| compound | space group | system | method | remark | substitution energy E_sub [eV] |
|---|---|---|---|---|---|
| HfNi2Si2 | I4/mmm | Cd_{Hf}, 1-in-5 replacement | OFR2 | doubtful: it includes the strain energy of another functional's geometry | 3.50 |
| InGa5S6 | P3m1 | Cd_{In}, 1-in-4 replacement | MACE-MPA-0+D3(BJ) (machine-learned potential) | - | 0.71 |
| In6NPSb4 | Pmm2 | Sn_{Sb} (site 1 of 2), 1-in-8 replacement | AM05 | doubtful: it includes the strain energy of another functional's geometry | 0.64 |
| La5Ir2Sn | Fmmm | Al substituting for Sn, 1 in 4 | HSE06 | - | 1.44 |
| TiAgCuAl9 | P4mm | Sn_{Al} (next to 8 Al, 2 Cu and 2 Ti), 1-in-36 replacement | PET-OMAD-S (machine-learned potential) | - | 0.66 |
| MgMnPt2 | P4/mmm | Mo substituting for Mn, 1 in 8 | r²SCAN | not the ground state; doubtful: it includes the strain energy of another functional's geometry | 2.35 |
| LaNiCuGa | R3m | Au_{Ni}, 1-in-8 replacement | GGA-PBEsol | - | -0.12 |
| GeS2 | I-42d | In_{Ge}, 1-in-16 replacement | GGA-PBEsol | - | 0.93 |
| MgYAu4Zn2 | R-3m | Lu_{Y}, 1-in-4 replacement | GGA-PBEsol | - | 0.18 |
| Bi2O2Te | I4/mmm | Sn_{Bi}, 1-in-10 replacement | rev-vdW-DF2 | doubtful: it includes the strain energy of another functional's geometry | 0.18 |
| W2Fe3Al2 | R3m | Ru_{Fe} (site 3 of 3), 1-in-12 replacement | mBEEF | doubtful: it includes the strain energy of another functional's geometry | -0.19 |
| Y2SnN | P63/mmc | O_{N}, 1-in-8 replacement | MACE-MPA-0 (machine-learned potential) | - | -2.24 |
| CaRhIn4 | Pmma | Zn_{In} (next to 2 Ca, 8 In and 2 Rh), 1-in-16 replacement | r²SCAN | - | 0.28 |
| CuBC4N4 | P-43m | Re_{Cu}, 1-in-4 replacement | MACE-MPA-0 (machine-learned potential) | - | 2.88 |
| NaMgAsO4 | I-4 | Si_{As}, 1-in-5 replacement | HSE06 | doubtful: it includes the strain energy of another functional's geometry | -1.76 |
| C-type La2O3 | - | Pb_{La} (site 1 of 2), 1-in-16 replacement | GGA-PBEsol | - | 6.83 |
| Ta3MoN4 | P2/m | B_{N} (next to 1 Mo and 5 Ta), 1-in-16 replacement | r²SCAN | - | 1.78 |
| hexagonal GaN | - | Zr_{Ga}, 1-in-18 replacement | PET-OMat-S (machine-learned potential) | - | -1.30 |
| A15 Nb3Ge | Pm-3n | Fe_{Ge}, 1-in-8 replacement | GGA-PBEsol | - | 1.14 |
| LaPtAl | Pnma | Ir substituting for Pt, 1 in 8 | r²SCAN+SOC | doubtful: it includes the strain energy of another functional's geometry | 0.58 |
| Sc2HfIn | P4/mmm | Zr substituting for Sc, 1 in 16 | HSE06 | - | 0.20 |
| Ra2CdBi2 | C2/c | In_{Cd}, 1-in-6 replacement | r²SCAN+SOC | doubtful: it includes the strain energy of another functional's geometry | 0.40 |
| MgTi3N | R-3m | Zr substituting for Ti, 1 in 21 | HSE06 | - | 0.16 |
| ordered WS1.75Te0.25 | Pm | I_{S} (site 6 of 7), 1-in-28 replacement | optB88-vdW | doubtful: it includes the strain energy of another functional's geometry | 2.72 |
| Hf2ZrNbS8 | P3m1 | N_{S} (site 1 of 8), 1-in-24 replacement | rVV10 | - | 1.49 |
| rhombohedral BaBiO3 | - | Y_{Bi} (site 1 of 2), 1-in-6 replacement | optB88-vdW | doubtful: it includes the strain energy of another functional's geometry | -6.49 |
| Pt8Au | I4/mmm | Pd_{Pt} (next to 1 Au and 11 Pt), 1-in-24 replacement | BEEF-vdW | doubtful: it includes the strain energy of another functional's geometry | -0.10 |
| Ag2In5 | I4/mmm | Ge_{In} (site 2 of 3), 1-in-25 replacement | GGA-PBEsol | - | 0.30 |
| ordered Hf0.5Ti0.5Te2 | P2/m | In_{Hf}, 1-in-4 replacement | MACE-MPA-0 (machine-learned potential) | doubtful: it includes the strain energy of another functional's geometry | 2.50 |
| Sc2CS | P63/mmc | Sb_{S}, 1-in-8 replacement | LDA | doubtful: it includes the strain energy of another functional's geometry | 4.38 |
| Sc2Ni3Zn | P63/mmc | Mg_{Sc}, 1-in-12 replacement | r²SCAN | - | 0.51 |
| Nb2TiSe6 | - | P_{Se} (next to 1 Nb and 2 Ti) in a sheet, 1-in-18 replacement | vdW-DF-C09 | doubtful: it includes the strain energy of another functional's geometry | 1.24 |